First-principles data

BaPt2Zn2 (space group I4/mmm), +3.38% shear strain between [100] and [001] by WC -> density of states within about 0.2 eV of the Fermi energy 0.377 states/eV per atom
Hf₄O (space group Pm3̄m) by rev-vdW-DF2 -> density of states within about 0.2 eV of the Fermi energy 0.709 states/eV per atom, shear modulus (VRH average) 84.30 GPa, VRH-averaged elastic modulus E 212.5 GPa, C11 235.5 GPa, C12 103.9 GPa, C44 99.51 GPa
Al₂Ti₃Zn (space group Cmmm) by r2SCAN+SOC -> density of states within about 0.2 eV of the Fermi energy 0.859 states/eV per atom
AuNi₂PtSi₂ (space group P3m1) by LDA -> density of states within about 0.2 eV of the Fermi energy 0.399 states/eV per atom